First-principles data

## Ba<sub>4</sub>SrAs<sub>4</sub> (Cmce, orthorhombic)
r²SCAN results
magnetic moment: 0.00 μB per atom